First-principles data

formula  symmetry  functional  result
YPt₂ZnGa  I4̄m2  DFT-r2SCAN  electron occupation of the 4d subshell per yttrium atom 1.9; EF-referenced center of mass of the occupied Y 4d partial DOS -3.03 eV; electron occupation of the 5d subshell per platinum atom 9.1; EF-referenced center of mass of the occupied Pt 5d partial DOS -3.64 eV; electron occupation of the 3d subshell per zinc atom 10; EF-referenced center of mass of the occupied Zn 3d partial DOS -7.52 eV
La₅Ru₃In₂  I2₁3  DFT-r2SCAN  electron occupation of the 5d subshell per lanthanum atom 2.1; EF-referenced center of mass of the occupied La 5d partial DOS -1.87 eV; electron occupation of the 4f subshell per lanthanum atom 0.2; EF-referenced center of mass of the occupied La 4f partial DOS -1.40 eV; electron occupation of the 4d subshell per ruthenium atom 7.4; EF-referenced center of mass of the occupied Ru 4d partial DOS -1.82 eV